DFT results

compound, functional, remark, result
"Bi migrating at the Si(001)–SiO2 boundary (path Si⁰→Si³⁺→O, model A, entry #1, r(Si–Si) = 2.39 Å, θ(Si–O–Si) = 118°)", HSE, -, energy change in the hop 0.365 eV; migration barrier 1.01 eV
"B_Ge defect at film site 5 of Ge/a-Ti0.50Ge0.50 interface sample 1 (coordination environment: 5 Ti, 1 Ge)", "PET-MAD (a learned potential, unrelaxed)", -, segregation energy from the bulk 0.412 eV
silicon contacted by amorphous Ti0.33Si0.67 (sample 4) with In in place of Si at site 3 of plane 2 (4 neighboring Si atoms), a tunnelling model on HSE06+SOC, -, log10 of the contact resistivity in Ω cm² -9.16
O on the Ru(0001)-supported Ni monolayer with an interlayer of Cu (slab strained by -4.9%), the mean of r2SCAN and BEEF-vdW, may be unconverged, change in work function at 1/4 ML 0.64 eV
"Se for Si in the film (site 2, with 5 Ti and 2 Ge as neighbours) at a contact of amorphous Ti0.62(Si,Ge)0.38 on Si0.5Ge0.5, sample 1", "PET-MAD (a learned potential, unrelaxed)", -, segregation energy from the bulk -2.39 eV
Σ9(114) grain boundary in Mo with O in hole 3 and O for its roomy atom and O for its tight atom, "LDA (CP2K, unrelaxed, minimal basis)", -, specific resistance 1.095 fΩ m²
"Ge hopping along O-Si⁴⁺-O at a Si(110)/SiO2 interface, model D (around 28: Si-O-Si 158° and 135°)", PET-MAD (a learned potential), -, formation energy relative to the atom in crystalline Si 4.66 eV; energy change in the hop -0.674 eV
a Σ27(115) grain boundary in Cu with C in hole 1 and S for its roomy atom and its tight atom taken out, "r2SCAN (our DFT code, relaxing)", -, segregation energy per defect -0.652 eV; boundary energy 0.0415 J/m²; excess volume 1.72 Å; specific resistance 0.7622 fΩ m²
+4.3%-strained V(1 ML)/Ni(111) surface with adsorbed oxygen, BEEF-vdW (VASP), -, O adsorption energy at 1/4 ML -4.94 eV; O adsorption energy from 1/4 to 1/2 ML -4.37 eV; O adsorption energy from 1/2 to 1 ML -3.14 eV
oxygen on a monolayer of Rh on Ir on Ag(111) at +2% strain, the mean of r2SCAN and BEEF-vdW, -, O adsorption energy at 1/4 ML -2.49 eV; O adsorption energy from 1/4 to 1/2 ML -1.97 eV; O adsorption energy from 1/2 to 1 ML -1.57 eV; upright O vibration at 1/4 ML 368 cm⁻¹; energy of swapping the top two layers under oxygen -0.15 eV/atom
oxygen left on a one-atom-thick molybdenum overlayer on the (110) face of tungsten by an exposure of 3 L to O2 at 300 K, the mean of r2SCAN and BEEF-vdW, -, adsorption energy of the last O atoms -4.02 eV; mean O adsorption energy -4.15 eV
(10-11) grain boundary in ruthenium doped substitutionally with sulfur at the site of large local atomic volume, "LDA (SIESTA, unrelaxed, minimal basis)", -, specific resistance 0.4801 fΩ m²
"Si(0)–Si(+2)–O pathway for silicon migration at the rough interface of (001)-oriented silicon with SiO2 (entry 8: Si–Si = 2.30 Å, Si–O–Si = 132°)", PET-MAD (a learned potential), -, formation energy relative to the atom in crystalline Si 4.70 eV; migration barrier 0.0344 eV
"oxygen on W(110), after 30 L of O2 at 400 K", the mean of r2SCAN and BEEF-vdW, -, adsorption energy of the last O atoms -3.76 eV; mean O adsorption energy -3.95 eV
the insertion of InCl into H3Si-OH, CCSD(T) at the basis limit, -, binding energy of the complex 39.16 kJ/mol; insertion barrier 171.85 kJ/mol; reaction energy 91.82 kJ/mol
the insertion of GeH2 into H3Si-GeH3, "OrbMol (a learned potential, on PBE0 structures)", -, insertion barrier 7.08 kJ/mol; reaction energy -183.29 kJ/mol; singlet-triplet gap of the attacker 78.11 kJ/mol